Q: What does DFT (r2SCAN) give for YAl₂C₂ in P6₃/mmc?
A: The formation energy is -0.4 eV per atom.

Q: What does DFT (r2SCAN) give for Rh₂Si in Fm3̄m?
A: The formation energy is -0.7 eV per atom.

Task: estimate the r2SCAN+rVV10 result for Sb2SiO5 in C2/c.
Answer: formation energy -2.0 eV per atom

Task: estimate the optB86b-vdW result for PTeI in P3m1.
Answer: formation energy 0.0 eV per atom